Calculated properties

At the r²SCAN+rVV10 level, Ti2VSiP5 [P4/nmm] shows a net moment of 0.00 μB per atom.
According to DFT-r2SCAN, the copper palladium fluoride CuPd2F6 [Pbca] has a net moment of 0.00 μB per atom.
At the r²SCAN+rVV10 level, Mn(NH2)2 [P42/nmc] shows a net moment of 0.00 μB per atom.
According to r²SCAN+rVV10, AsTeO4Br [Pmn21] has a net moment of 0.00 μB per atom.
At the DFT-r2SCAN level, Na2MgMn2P2H2 [Cmce] shows a net moment of 0.00 μB per atom.
At the DFT-r2SCAN level, intermetallic Cs5PtAu3 [P63/mmc] shows a net moment of 0.00 μB per atom.
At the DFT-r2SCAN level, intermetallic Fe6Co2Rh3Ga [P2/m] shows a net moment of 1.99 μB per atom.
According to r²SCAN+U, NiP2O6 [C2/c] has a net moment of 0.00 μB per atom.